First-principles data

the second intermediate in the aqueous cleavage of the Ge-N bond of GeF3-NH2 (a cluster model of the oxidised surface of a nitride of Ge) by OH⁻, 3 further explicit waters, etchant at 1 mol/L, associative path; at this point: adduct
functional: ωB97M-V/SMD//B3LYP-D4
WBI of the Ge–N bond to the leaving group: 0.71
IAO-derived charge of the germanium center: 1.75 e
IAO charge on the leaving N: -0.94 e